First-principles data

trigonal ZrTiTe4 (P-3m1) / DFT-LDA / electronic DOS in a window of about ±0.2 eV centered on the Fermi energy 0.417 states/eV per atom
Y2ScInN4 (I4/mmm) / DFT-LDA (remark: doubtful: it includes the strain energy of another functional's geometry) / total-energy difference E − E(ordered I-4m2) -0.931 meV per atom
tetragonal Cs2Rb2Cl3Br (P4mm) / B3LYP / calculated lowest direct bandgap 6.162 eV
orthorhombic HfZrNi2Al2 (Amm2), -1% equibiaxial strain in (001) / PET-OMat-S (machine-learned potential) / strain energy per atom 2.140 meV per atom / direction-averaged in-plane stress σ_ip (positive for tension) -2.241 GPa
tetragonal Cu4InAu3Sn4 (P4mm) / PET-OMAD-S (machine-learned potential) / average volume per atom 18.4 Å³ per atom
monoclinic BaSrTi2O6 (Cm), -1.6% equibiaxial strain in (010) / DFT (PBEsol) / lattice parameter a 5.504 Å / lattice parameter b 5.633 Å / length of lattice vector c 7.765 Å / D_calc 5.748 g/cc / average nearest-neighbor distance 2.068 Å / d_min(Ba–first shell) 2.714 Å
rhombohedral BiRuLa2O6 (R3), under an applied pressure of 5 GPa / vdW-DF-C09 / electronic DOS in a window of about ±0.2 eV centered on the Fermi energy 0.350 states/eV per atom / spin polarisation in the vicinity of the Fermi level -89.74 % / maximum site-projected spin moment 0.723 Bohr magnetons
tetragonal ScBiAl2O6 (I-42m), under an applied pressure of 2.5 GPa / DFT-LDA / calculated lowest direct bandgap 2.717 eV
SnSeS, two-dimensional structure, biaxial in-plane strain ε = +3% / HSE06@PBE / ionization potential (IP) 6.83 eV
tetragonal CoAg (P4/nmm) / DFT (PBE) / longitudinal acoustic velocity (polycrystalline average) 4.298 km/s / v_t (polycrystal) 2.136 km/s / Debye temperature (elastic) 292.8 K
Gd2CuO4 (I4/mmm), on the lattice of Pr2CuO4 / DFT (PBEsol) / net magnetization 1.99 Bohr magnetons per atom
orthorhombic Li2TaNbO6 (Amm2), +0.75% equibiaxial strain in (100) / DFT (PBEsol) / average volume per atom 14.1 Å³ per atom
tetragonal Pb2AlTaO6 (P4/mmm), -0.5% equibiaxial strain in (001) / HSE06@PBE / calculated E_g 3.04 eV
TaNb2N3 (P-6m2) / rev-vdW-DF2 (remark: doubtful) / electronic DOS in a window of about ±0.2 eV centered on the Fermi energy 0.086 states/eV per atom
monoclinic CoPtNi2 (C2/m) / DFT (PBEsol) / ΔH_f -0.03 eV/atom
InGa3PAs3 (Pm) / PBE+D3(BJ) (remark: doubtful: it includes the strain energy of another functional's geometry) / ΔH_f -0.27 eV/atom
BiSbTe3 (R3m) / PBE+D3(BJ) / average volume per atom 32.3 Å³ per atom
tetragonal CdHgSe2 (P-4m2), -1% equibiaxial strain in (001) / DFT (PBE) / ε_⊥ (normal to the (001) plane) 1.419 %
PbSe, two-dimensional structure, ΔL/L_0 = +1% along the in-plane direction orthogonal to a shortest lattice vector, other dimensions clamped / PET-OMat-S (machine-learned potential) / min. optical phonon freq. at Γ (imag. as negative) 12.54 1/cm
trigonal MgAl2CGe (P3m1), -2.4% [0001] uniaxial strain / r2SCAN meta-GGA / mean ε_trans 0.464 %
delta-MoN (P6_3mc), -3% [1-100] uniaxial strain / optB88-vdW (remark: doubtful: the cells may differ in a second way, such as a distortion that only some of them made, so their differences needn't come from the stated change) / electronic DOS in a window of about ±0.4 eV centered on the Fermi energy 0.419 states/eV per atom
MoO3, two-dimensional structure / DFT (PBE) / calculated lowest direct bandgap 2.565 eV
trigonal Al4TeSeS2 (P3m1) / PBE+D3(BJ) (remark: without LO-TO splitting) / top zone-centre optical mode 467 1/cm
YSc4GaN6 (Cm) / r2SCAN meta-GGA / lattice parameter a 10.22 Å / lattice parameter b 4.559 Å / length of lattice vector c 6.442 Å / D_calc 4.953 g/cc / average nearest-neighbor distance 2.187 Å / conventional-cell β 109.2 deg
hexagonal Co2PAs (P-6m2) / DFT (PBE) / electronic DOS in a window of about ±0.2 eV centered on the Fermi energy 0.584 states/eV per atom / average Fermi velocity 4.901 10⁵ m/s
tetragonal Re2MnO6 (P4_2/mnm) / r2SCAN meta-GGA / calculated gap between occupied and unoccupied bands at the sampled k-points (may overestimate the band gap, reported as 0 below 0.1 eV) 0.00 eV
Cu2CoPtAl4 (Cmmm), +2% biaxial strain in the (100) plane / DFT (PBEsol) / net magnetization 0.05 Bohr magnetons per atom
rhombohedral Ag2Li3Cl4Br (R3m) / DFT (PBEsol) / ΔH_f -1.30 eV/atom
rhombohedral Bi2InSbTe6 (R3m), +1.2% equibiaxial strain in (0001) / PBE+D3(BJ) / average volume per atom 32.5 Å³ per atom
rhombohedral CuGaO2 (R3m), under an applied pressure of 6 GPa / WC / electronic DOS in a window of about ±0.2 eV centered on the Fermi energy 0.335 states/eV per atom / average Fermi velocity 1.931 10⁵ m/s
BaZrO3 (I4/mcm), -1% uniaxial strain along [001] / HSE06@PBE / calculated lowest direct bandgap 5.085 eV; vs measured: unstrained BaZrO3 (cubic perovskite, Pm-3m): smallest direct gap = 5.3 eV (Γ-Γ)
cubic K2MgPbO4 (F-43m) / DFT (PBE) / average volume per atom 23.6 Å³ per atom